First-principles data

formula & system & theory & remark & result \\
\hline
a Si dangling bond (backed by three O) near the interface of SiO2 on the polar faces of 4H-SiC & 4.6 Å into the amorphous SiO2 from interface 1, the Si face, (0001), of 4H-SiC against SiO2, total charge 0, reaction: Si-H + HF → Si-F + H2 & RPBE & one path at one site in one model; not checked against measurements & energy of the reaction's starting structure, taking the isolated uncharged passivated site plus HF in vacuum as zero 0.06 eV; transition-state energy relative to the isolated neutral passivated site and gas-phase HF 1.63 eV; product-state energy referenced to the isolated neutral passivated defect and gaseous HF -0.85 eV; asymptotic reaction energy (separated reactants to separated products) -1.12 eV \\
a Si dangling bond (backed by two Si and one O) near the interface of SiO2 on Si(001) & 1.2 Å into the Si from interface 1, total charge 0, reaction: Si-H + HF → Si-F + H2 & HSE06 & one path at one site in one model; the reactants have a lower arrangement; not checked against measurements & energy of the reaction's starting structure, taking the isolated uncharged passivated site plus HF in vacuum as zero 0.17 eV \\
silicon dangling bond with back bonds to two oxygen atoms and one silicon atom near the interface of SiO2 with Si0.75Ge0.25(110) strained to match the silicon lattice & 1.4 Å into the amorphous SiO2 from interface 1, total charge 0, reaction: Si-H + HF → Si-F + H2 & r2SCAN+rVV10 & one path at one site in one model; not checked against measurements & energy of the reaction's starting structure, taking the isolated uncharged passivated site plus HF in vacuum as zero -0.53 eV; transition-state energy relative to the isolated neutral passivated site and gas-phase HF 0.92 eV; asymptotic reaction energy (separated reactants to separated products) -1.58 eV \\
a Si dangling bond (backed by two N and one O) near the interface of Si2N2O on Si(001) & 3.5 Å into the amorphous Si2N2O from interface 1, total charge 0, reaction: Si-H + HF → Si-F + H2 & HSE06 & one path at one site in one model; not checked against measurements & energy of the reaction's starting structure, taking the isolated uncharged passivated site plus HF in vacuum as zero 0.13 eV; transition-state energy relative to the isolated neutral passivated site and gas-phase HF 1.64 eV; asymptotic reaction energy (separated reactants to separated products) -1.10 eV \\